an O vacancy in amorphous Ga-Zn oxide (Ga:Zn = 1:1), mean over samples, Fermi level at the conduction band minimum, against ½O2 by r2SCAN (remark: a learned potential made the glass; not checked against measurements) → formation energy at the most stable site (charge +2) 2.76 eV, formation energy at the most stable site (charge 0) 3.08 eV
oxygen vacancy, low-density amorphous InGaZnO4, 5.53 g/cc, simulation cell of 168 atoms, sample ID 7, Fermi level at the conduction band bottom, energies vs. ½O2 by HSE06 (remark: a learned potential made the glass; not checked against measurements) → formation energy at the most stable site (charge +2) 2.31 eV
amorphous indium gallium oxide (In:Ga = 1:2 in atomic ratio) with interstitial hydrogen, simulation cell of 180 atoms, sample ID 8, Fermi level at the conduction band bottom, energies vs. ½H2 by r2SCAN (remark: a learned potential made the glass; not checked against measurements; includes a lasting rearrangement of the glass) → formation energy at the most stable site (charge -1, as a hydroxyl beside two trapped electrons) 0.06 eV
V_O in a-In-Ga-Zn-O (In:Ga:Zn = 3:1:2), simulation cell of 168 atoms, sample ID 1, Fermi level at the conduction band bottom, energies vs. ½O2 by HISS (remark: a learned potential made the glass; not checked against measurements; corrected for the glass's own relaxation) → formation energy at the most stable site (charge +2) 2.09 eV
interstitial H in amorphous In-Zn oxide (In:Zn = 1:2), 156-atom sample no. 1, Fermi level at the conduction band minimum, against ½H2 by r2SCAN (remark: a learned potential made the glass; not checked against measurements; the trap may ionise in a larger cell; includes a lasting rearrangement of the glass) → formation energy at the most stable site (charge -1, as a hydroxyl beside two trapped electrons) 0.89 eV
an O vacancy in amorphous In-Ga oxide (In:Ga = 3:1), 180-atom sample no. 3, Fermi level at the conduction band minimum, against ½O2 by r2SCAN (remark: a learned potential made the glass; not checked against measurements) → formation energy at the most stable site (charge +2) 1.58 eV, formation energy at the most stable site (charge 0) 2.94 eV
an O vacancy in amorphous Ga2O3, 180-atom sample no. 4, Fermi level at the conduction band minimum, against ½O2 by HSE06 (relaxed in HSE06) (remark: a learned potential made the glass; not checked against measurements) → formation energy at the most stable site (charge 0) 2.87 eV
amorphous indium gallium oxide (In:Ga = 1:5 in atomic ratio) with interstitial hydrogen, simulation cell of 180 atoms, sample ID 1, Fermi level at the conduction band bottom, energies vs. ½H2 by HSE06 (remark: a learned potential made the glass; not checked against measurements) → formation energy at the most stable site (charge +1) -0.47 eV, formation energy at the most stable site (charge -1, counting only the hydride at -1) 0.52 eV
O-site vacancy in 1:2 Ga:Zn amorphous oxide (cation atomic ratio), simulation cell of 156 atoms, sample ID 6, Fermi level at the conduction band bottom, energies vs. ½O2 by HISS (remark: a learned potential made the glass; not checked against measurements; corrected for the glass's own relaxation) → formation energy at the most stable site (charge 0) 3.13 eV
H_i defect in amorphous In-Ga-Zn oxide, cation ratio In:Ga:Zn = 4:1:1, simulation cell of 174 atoms, sample ID 4, Fermi level at the conduction band bottom, energies vs. ½H2 by r2SCAN (remark: a learned potential made the glass; not checked against measurements; the trap may ionise in a larger cell; includes a lasting rearrangement of the glass) → formation energy at the most stable site (charge -1, as a hydroxyl beside two trapped electrons) 0.45 eV
an O vacancy in amorphous In-Ga-Zn oxide (In:Ga:Zn = 1:3:6), 154-atom sample no. 6, Fermi level at the conduction band minimum, against ½O2 by HSE06 (remark: a learned potential made the glass; not checked against measurements) → formation energy at the most stable site (charge +2) 2.38 eV, formation energy at the most stable site (charge 0) 2.30 eV
H_i defect in amorphous In-Ga-Zn oxide, cation ratio In:Ga:Zn = 1:4:1, simulation cell of 174 atoms, sample ID 7, Fermi level at the conduction band bottom, energies vs. ½H2 by HSE06 (relaxed in HSE06) (remark: a learned potential made the glass; not checked against measurements; includes a lasting rearrangement of the glass) → formation energy at the most stable site (charge -1, as a hydroxyl beside two trapped electrons) 0.41 eV
H_i defect in amorphous In-Ga-Zn oxide, cation ratio In:Ga:Zn = 1:3:2, simulation cell of 168 atoms, sample ID 4, Fermi level at the conduction band bottom, energies vs. ½H2 by HSE06 (relaxed in HSE06) (remark: a learned potential made the glass; not checked against measurements) → formation energy at the most stable site (charge +1) -0.70 eV, formation energy at the most stable site (charge -1, counting only the hydride at -1) 0.46 eV, formation energy at the most stable site (charge -1, as a hydroxyl beside two trapped electrons) -0.32 eV
O-site vacancy in 2:1 In:Ga amorphous oxide (cation atomic ratio), simulation cell of 180 atoms, sample ID 6, Fermi level at the conduction band bottom, energies vs. ½O2 by DD-PBE0 (remark: a learned potential made the glass; not checked against measurements) → formation energy at the most stable site (charge 0) 2.36 eV
H_i defect in amorphous In-Ga-Zn oxide, cation ratio In:Ga:Zn = 2:1:2, simulation cell of 161 atoms, sample ID 1, Fermi level at the conduction band bottom, energies vs. ½H2 by DD-PBE0 (remark: a learned potential made the glass; not checked against measurements; includes a lasting rearrangement of the glass) → formation energy at the most stable site (charge -1, as a hydroxyl beside two trapped electrons) 0.01 eV
amorphous indium zinc oxide (In:Zn = 1:5 in atomic ratio) with interstitial hydrogen, simulation cell of 150 atoms, sample ID 3, Fermi level at the conduction band bottom, energies vs. ½H2 by HSE06 (remark: a learned potential made the glass; not checked against measurements) → formation energy at the most stable site (charge +1) -1.13 eV, formation energy at the most stable site (charge -1, counting only the hydride at -1) 0.23 eV
V_O in a-In-Ga-Zn-O (In:Ga:Zn = 2:1:3), simulation cell of 162 atoms, sample ID 4, Fermi level at the conduction band bottom, energies vs. ½O2 by DD-PBE0 (remark: a learned potential made the glass; not checked against measurements; corrected for the glass's own relaxation) → formation energy at the most stable site (charge +2) 2.03 eV
interstitial H in amorphous In-Ga-Zn oxide (In:Ga:Zn = 1:2:1), 171-atom sample no. 1, Fermi level at the conduction band minimum, against ½H2 by HSE06 (remark: a learned potential made the glass; not checked against measurements; includes a lasting rearrangement of the glass) → formation energy at the most stable site (charge -1, as a hydroxyl beside two trapped electrons) 0.26 eV
interstitial H in amorphous Ga-Zn oxide (Ga:Zn = 2:1), 168-atom sample no. 1, Fermi level at the conduction band minimum, against ½H2 by r2SCAN (remark: a learned potential made the glass; not checked against measurements) → formation energy at the most stable site (charge +1) -0.41 eV, formation energy at the most stable site (charge -1, counting only the hydride at -1) 0.21 eV
V_O in a-In-Ga-Zn-O (In:Ga:Zn = 2:3:1), simulation cell of 174 atoms, sample ID 8, Fermi level at the conduction band bottom, energies vs. ½O2 by DD-PBE0 (remark: a learned potential made the glass; not checked against measurements; corrected for the glass's own relaxation) → formation energy at the most stable site (charge +2) 3.06 eV